The (0001) surface plane of Ti₂AlB₆ [P6/mmm] (slab: large) was studied in the study of adsorption in BEEF-vdW (on RPBE's structures), where its BEEF-vdW ensemble uncertainty in the Cl adsorption energy equals 0.16 eV, its BEEF-vdW ensemble standard deviation of the OH adsorption energy equals 0.21 eV and its standard deviation of E_ads(Cl) − E_ads(OH) over the BEEF-vdW ensemble equals 0.07 eV.

lanthanum monosilicide (LaSi) [Cmcm] was studied in DFT (PBEsol), where its calculated density equals 5.61 g cm⁻³ and its DOS at EF equals 0.80 per eV per atom. Measurements on LaSi (Pnma) find a density of 5.43 g/cm³ (X-ray).

Within r2SCAN+rVV10, indium(I) sulfide (In₂S) [R-3m] is found to have an elongation of the equilibrium crystal shape of 1.05, a flatness of the minimum-surface-energy crystal shape of 1, a mean specific surface energy of the Wulff polyhedron of 0.36 J/m^2, a 5 nm particle formation energy of -0.316 eV per atom and an equilibrium crystal shape (ECS) sphericity Ψ of 0.95.

Within r2SCAN+rVV10, KCuRh2Se4 [Cmcm] is found to have a formation energy per atom of -0.42 eV per atom.